Computed values

With r2SCAN+U, we obtain for K2Ag2Cr3O11 (No. 1) (spin-paired calculation) a D_calc of 3.52 g/cm3. Calculations on CsLuCd3Te5 (R3m) with r2SCAN yield a D_calc of 5.80 g/cm3, an energy above the lowest-energy combination of other phases of 22 meV per atom and an E_coh of 2.91 eV atom⁻¹. Calculations on MnSeO4 (No. 63) with r2SCAN yield a D_calc of 4.19 g/cm3, an energy above the lowest-energy combination of other phases of 209 meV per atom and an E_coh of 4.05 eV atom⁻¹. Experimentally, it has a density of 4.175 g/cm³ (α, NiSO4 type, X-ray density). Calculations on perovskite NaMnF3 with r2SCAN+U+rVV10 yield a D_calc of 3.61 g/cm3 and an energy above the lowest-energy combination of other phases of -8 meV per atom. Experiment gives NaMnF3 (Pnma) a density of 3.492 g/cm³ (X-ray density).